- Au$_6$In [P4/mmm]: r²SCAN gold 5d occupation number per atom 9.7, occupied Au 5d band center relative to the Fermi level -4.35 eV, indium 5s occupation number per atom 1.4, occupied In 5s band center relative to the Fermi level -6.15 eV, indium 5p occupation number per atom 2.3, occupied In 5p band center relative to the Fermi level -4.56 eV
- Ti$_2$Mn$_2$Ir$_2$GaAl [C222]: r²SCAN E$_{form}$ -0.7 eV per atom